crystal & space group & theory & result \\
\hline
Mn17S18 & R-3m & DFT (r2SCAN) & slope of ln(magnetic moment) vs. ln(volume) 0.31; bulk modulus 72.7 GPa \\
tetragonal BiCa$_{2}$Cs$_{2}$As & P4mm, tetragonal & DFT (r2SCAN) & bandgap (r2SCAN, SOC not included) 1.75 eV \\
monoclinic BiSn$_{2}$Au$_{8}$ & C2/m, monoclinic & DFT (r2SCAN) & per-atom electron population of the occupied Au(5d) states 9.7; occupied Au 5d band center relative to the Fermi level -4.52 eV; per-atom electron population of the occupied Sn(5s) states 1.7; occupied Sn 5s band center relative to the Fermi level -7.29 eV; per-atom electron population of the occupied Sn(5p) states 2.7; occupied Sn 5p band center relative to the Fermi level -3.89 eV \\
orthorhombic Pt$_{2}$Cs$_{3}$O$_{4}$ & Cmcm, orthorhombic & DFT (r2SCAN) & formation energy -1.19 eV/atom \\